With DFT-r2SCAN, we obtain for Ho in dilute solid solution in Hf$_6$CN$_5$ (C2/m) a solution energy of Ho on the Hf site of -2.23 eV, an enthalpy of solution of Ho substituting for Hf at the solubility limit of 0.31 eV and a ΔV per Ho-for-Hf substitution of 4.2 Å3.